Q: What does DD-PBE0 on HSE06 geometries give for a C–F defect pair (C_i–F_i) in 4H-SiC (4H polytype, charge -2, spin 1/2, about Cs symmetry, nucleus: Si with 5 C at 1.86 to 1.95 Å, 1.87 Å from the atom with the most spin)?
A: The integrated spin magnetization in the atom's Voronoi volume is 0.002 electrons.

Task: estimate the r2SCAN on HSE06 geometries result for an Au–C defect pair (Au_Si–C_Si) in Si-I (charge -1, spin 1, about C3v symmetry, nucleus: Si with 4 Si at 2.36 Å, 7.69 Å from the atom with the most spin, mean of 6 alike).
Answer: integrated spin magnetization in the atom's Voronoi volume 0.015 electrons

Task: estimate the HSE06 hybrid DFT result for Fe at the In position in bixbyite In2O3 (Ia-3) (charge +1, spin 2, on the In site with 6 O at a mean 2.19 Å, about C2 symmetry, nucleus: In with 6 O at 2.12 to 2.29 Å, 3.33 Å from the atom with the most spin, mean of 2 alike).
Answer: integrated spin magnetization in the atom's Voronoi volume 0.005 electrons, s contribution to the site's PAW-sphere spin magnetisation 0.003 electrons and site-projected net spin of p character (PAW sphere) 0.004 electrons

Task: estimate the r2SCAN on HSE06 geometries result for the B interstitial in baddeleyite-type HfO2 (charge -2, spin 1/2, about C1 symmetry, nucleus: Hf with 7 O at 2.05 to 2.24 Å, 4.72 Å from the atom with the most spin) (remark: this charge is never the stable one).
Answer: integrated spin magnetization in the atom's Voronoi volume 0.009 electrons

Q: What does DD-PBE0 on HSE06 geometries give for the Fe interstitial in beta-Si3N4 (charge +2, spin 2, about Ci symmetry, nucleus: Si with 4 N at 1.70 to 1.77 Å, 2.83 Å from the atom with the most spin, mean of 2 alike, the lower in isotropic coupling's size of 2 such)?
A: The integrated spin magnetization in the atom's Voronoi volume is -0.002 electrons.

Q: What does HSE06 hybrid DFT give for a vacancy of Ga in zinc-blende GaP (F-43m) (charge -1, spin 1, about C3v symmetry, nucleus: P with 4 Ga at 2.36 to 2.37 Å, 3.91 Å from the atom with the most spin, mean of 3 alike)?
A: The integrated spin magnetization in the atom's Voronoi volume is 0.028 electrons, the s contribution to the site's PAW-sphere spin magnetisation is 0.001 electrons and the site-projected net spin of p character (PAW sphere) is 0.017 electrons.

Q: What does HSE06 hybrid DFT give for Ir at the Si position in α-quartz SiO2 (P3_221) (charge -3, spin 1, about C1 symmetry, nucleus: Ir with 4 O at 1.91 to 2.18 Å and 1 Si at 2.23 Å, part of the defect and with the most spin) (remark: the ground state is unsure)?
A: The integrated spin magnetization in the atom's Voronoi volume is 1.490 electrons, the s contribution to the site's PAW-sphere spin magnetisation is 0.265 electrons, the site-projected net spin of p character (PAW sphere) is 0.013 electrons, the d contribution to the site's PAW-sphere spin magnetisation is 1.326 electrons and the f-orbital spin population in the atom's PAW sphere is 0.001 electrons.

Q: What does HSE06 hybrid DFT give for Cu at the Ti position in anatase TiO2 (charge -1, spin 1, about D2d symmetry, nucleus: Ti with 6 O at 1.87 to 1.98 Å, 3.74 Å from the atom with the most spin, mean of 4 alike)?
A: The integrated spin magnetization in the atom's Voronoi volume is 0.015 electrons, the s contribution to the site's PAW-sphere spin magnetisation is 0.001 electrons, the site-projected net spin of p character (PAW sphere) is 0.002 electrons and the d contribution to the site's PAW-sphere spin magnetisation is 0.016 electrons.

Task: estimate the HSE06 hybrid DFT result for a C–N defect pair (C_O–N_O) in sapphire (Al2O3) (charge +1, spin 1, about C1 symmetry, nucleus: Al with 5 O at 1.86 to 1.99 Å and 1 C at 2.02 Å, 2.02 Å from the atom with the most spin) (remark: the ground state is unsure).
Answer: integrated spin magnetization in the atom's Voronoi volume 0.077 electrons, s contribution to the site's PAW-sphere spin magnetisation 0.015 electrons, site-projected net spin of p character (PAW sphere) 0.028 electrons and d contribution to the site's PAW-sphere spin magnetisation 0.016 electrons